Simulation summary

r2SCAN ΔSCF on r2SCAN+rVV10 geometries run on (101)-oriented α-cristobalite SiO2 with a single-silanol surface concentration of 4.9 × 10¹⁴ cm⁻², C atom (in C4H11N2Sb; bonded to 3 H and N; C-N 1.45 Å) of the adsorbed product of the step O-Sb(NMe2)2* + H → O-Sb(NMe2)(NMeCH2)* + H2 (earlier: Sb(NMe2)3 binds at O-H and loses NMe2 as HNMe2), coverage 0.61 per nm² (remark: its lab check passed, but had no case like this; the product may have lower forms; less sure, as electrons probably drifted into a level that the hole pulls down) finished: C 1s binding energy (referenced to the vacuum level of the adsorbate-free surface, calibrated to one measured line) = 291.81 eV